1. monoclinic Ba1 F6 Th1 (Cm): r2SCAN meta-GGA D_calc 6.72 g/cm^3, cohesive energy (E_coh) 6.03 eV per atom [measured: Ba1 F6 Th1 (phase not stated): density 6.7 g/cm³]
2. BeVN2 (P63mc): r2SCAN meta-GGA D_calc 4.49 g/cm^3, energy relative to competing phases 114 meV atom⁻¹, cohesive energy (E_coh) 5.58 eV per atom, density of states at the Fermi energy 0.24 per eV per atom
3. tetragonal Al1 K1 S2 (I-42d): DFT (PBE) D_calc 2.09 g/cm^3, energy relative to competing phases -72 meV atom⁻¹, cohesive energy (E_coh) 3.88 eV per atom
4. cubic B6 Ba1 (Pm-3m): DFT (PBE) D_calc 4.32 g/cm^3, energy relative to competing phases -432 meV atom⁻¹, cohesive energy (E_coh) 6.06 eV per atom, density of states at the Fermi energy 0.02 per eV per atom [measured: density 4.36 g/cm³ (cubic, 289 K)]
5. demicheleite-(Cl) (BiSCl) (Pnma): vdW-DF3-opt2 D_calc 6.00 g/cm^3, energy relative to competing phases -35 meV atom⁻¹ [measured: density 6.04 g/cm³ (298 K, X-ray)]
6. hexagonal Cd2 Te3 Tl2 (P63/mmc): r2SCAN meta-GGA D_calc 6.50 g/cm^3, energy relative to competing phases 69 meV atom⁻¹, cohesive energy (E_coh) 2.28 eV per atom, density of states at the Fermi energy 0.05 per eV per atom
7. HgIr2S4 (Fd-3m): r2SCAN meta-GGA D_calc 8.82 g/cm^3, energy relative to competing phases -25 meV atom⁻¹, cohesive energy (E_coh) 4.26 eV per atom
8. orthorhombic B2 La3 N4 (Immm): r2SCAN meta-GGA D_calc 6.40 g/cm^3, energy relative to competing phases -17 meV atom⁻¹, cohesive energy (E_coh) 6.33 eV per atom, density of states at the Fermi energy 0.12 per eV per atom [measured: density 6.43 g/cm³ (orthorhombic, single crystal, calculated from X-ray cell, X-ray diffraction)]
9. WNi2Ir (Cmcm): r2SCAN meta-GGA D_calc 16.19 g/cm^3, cohesive energy (E_coh) 6.26 eV per atom, density of states at the Fermi energy 0.64 per eV per atom
10. BeCoO2 (Pna21): r2SCAN+U D_calc 4.58 g/cm^3, energy relative to competing phases 28 meV atom⁻¹
11. orthorhombic La1 Ni1 O4 Sr1 (Cmmm): r2SCAN meta-GGA D_calc 6.40 g/cm^3, energy relative to competing phases -21 meV atom⁻¹, cohesive energy (E_coh) 5.77 eV per atom
12. hexagonal Al2 Ga1 Li3 Y3 (P-62m): DFT (PBE) D_calc 3.44 g/cm^3, energy relative to competing phases 51 meV atom⁻¹, cohesive energy (E_coh) 3.28 eV per atom, density of states at the Fermi energy 0.85 per eV per atom